SrBeI4 (space group Pnma) / r²SCAN+rVV10, under hydrostatic pressure / bulk modulus B under hydrostatic conditions: 17 GPa